AlGaN2 [P3m1], -1% biaxial strain in the (11-20) plane; GW (G0W0 from PBE); calculated E_gap: 4.41 eV
CdBrI, sheet, +0.8% biaxial strain in its plane; r2SCAN; calculated E_gap: 3.14 eV
Ge2SnSiO8 [P1], -2.25% biaxial strain in the (001) plane, other dimensions held; HSE06@PBE; calculated E_gap: 5.14 eV
Ge3SiO8 [Cmmm]; AM05; calculated E_gap: 2.30 eV
NbSiAs [P4/nmm]; PBEsol; calculated E_gap: 0.00 eV [measured: band gap = 0 eV (PbFCl type, a metal, no gap)]
BaGeZr2O6 [Pmm2]; PBEsol; calculated E_gap: 3.12 eV
GeSiO4 [P321], +2% biaxial strain in the (0001) plane; PBE+D3; calculated E_gap: 3.89 eV
trigonal Te, -1.5% biaxial strain in the (10-10) plane; LDA (VWN); calculated E_gap: 0.00 eV [measured: unstrained Te (P3121): band gap = 0.32 eV (300 K, direct)]
vacancy-ordered double perovskite Cs2SnCl6, +1.5% biaxial strain in the (001) plane; PBEsol+D3(BJ); calculated E_gap: 2.57 eV [measured: unstrained Cs2SnCl6 (vacancy-ordered double perovskite, Fm-3m): band gap = 3.9 eV]
CdZnS2 [P3m1], +3% biaxial strain in the (0001) plane; PBE+U; calculated E_gap: 1.52 eV
Sn2TeSe [Pmc21]; LDA; calculated E_gap: 0.41 eV
GeSi2O6 [C2], -0.8% uniaxial strain along [001]; PBE0; calculated E_gap: 7.25 eV
RbCdF3 [Pm-3m], on the lattice of RbZnF3; HSE06; calculated E_gap: 5.43 eV
GaAlPSb [Pmm2]; PW91; calculated E_gap: 0.31 eV
AlB3N2P2, 2D sheet, +1.5% biaxial strain in its plane; PBEsol; calculated E_gap: 1.77 eV
Na2S [P42/mnm]; rev-vdW-DF2; calculated E_gap: 1.78 eV